DFT results

compound	symmetry	system	theory	remark	result
Y3AlS6	Cmc21	-	r2SCAN meta-GGA	-	formation enthalpy -2.1 eV atom⁻¹
orthorhombic Ti3O3N2	Cmcm, no. 63	-	r2SCAN meta-GGA	-	thermal expansion contribution to the band gap temperature coefficient at 300 K -0.02 meV/K; band gap shift due to zero-point lattice expansion -7 meV; thermal expansion (TE) correction to the static-lattice bandgap at 300 K -10 meV
cubic USr6O8	Fm-3m, no. 225	-	r²SCAN+U	-	maximum phonon frequency 551 cm-1; mean phonon frequency 233 cm-1; equivalent Debye temperature for the first phonon frequency moment 446 K; largest gap in the vibrational density of states (VDOS) 44 cm-1; zero-point energy correction 43.3 meV per atom; specific heat cv at 298 K 0.371 kJ/(kg K)
orthorhombic ZrCaO3	Pnma, no. 62	-	r2SCAN meta-GGA	-	percentage lattice strain Δa/a at 1% volume dilatation 0.28; relative change in lattice constant b (%) for a volume expansion of 1% 0.36; Δc/c (%) per 1% ΔV/V 0.35
ε-GaTe	P-6m2	-	r²SCAN+rVV10 and r²SCAN	-	C11 81.1 GPa; C12 21.5 GPa; C13 9.5 GPa; C33 27.6 GPa; C44 9.5 GPa
triclinic Al2ZnTe2Se2	P1, no. 1	-	r²SCAN and r²SCAN+rVV10	-	largest linear electro-optic coefficient 3.67 pm/V; maximum n³r 61.3 pm/V; highest n³r normalized by the relative permittivity in the field direction 6.65 pm/V
half-Heusler BiNiLu	F-43m, no. 216	-	r2SCAN meta-GGA	-	ε(0) 24
tetragonal SnGa2MgN4	I-42m, no. 121	-	r2SCAN meta-GGA	-	average on-site IFC (Mg) 200 N/m; average on-site IFC (Ga) 268 N/m; average on-site IFC (Sn) 385 N/m; average on-site IFC (N) 272 N/m
rhombohedral MoVF6	R-3, no. 148	at a temperature of 300 K	r²SCAN+U	-	cutoff frequency for 50% of the phonon heat transport 66 cm-1; cutoff frequency for 90% of the phonon heat transport 180 cm-1
monoclinic Ti3Bi4O12	-	-	r2SCAN meta-GGA	-	C11 129 GPa; C12 76.4 GPa; C13 48.2 GPa; C22 205 GPa; C23 15.6 GPa; C33 154 GPa
xenotime YPO4	-	at a temperature of 600 K	r2SCAN meta-GGA	-	lattice thermal conductivity along the a axis within a single 100 nm grain 5.5 W/m·K; grain-interior phonon thermal conductivity parallel to b at 100 nm grain size 5.5 W/m·K; c-axis κph within one 100 nm crystallite 7.9 W/m·K
monoclinic Ge4Te3Se	P2/c, no. 13	-	r²SCAN+rVV10	-	atomic volume 26 Å³ per atom
monoclinic Ba2GdB2O6Cl	P21/m, no. 11	-	r2SCAN meta-GGA	-	specific heat cv at 298 K 0.370 kJ/(kg K)
monoclinic Cu(HSeO3)2·2H2O	P21/c, no. 14	-	r²SCAN+rVV10	-	specific heat cv at 298 K 0.696 kJ/(kg K)
D03 Fe3Ge	-	Ge 3d, reference: germanium, in space group 227	r2SCAN meta-GGA	-	EB referred to the Fermi level 28.96 eV; core-level shift (CLS) -0.40 eV; ΔBE (initial-state contribution) -0.05 eV; final-state screening contribution to the chemical shift -0.35 eV
cubic InCu6O8	Fm-3m, no. 225	-	r2SCAN meta-GGA	without LO-TO splitting	highest-frequency Γ mode without LO–TO splitting 591 cm-1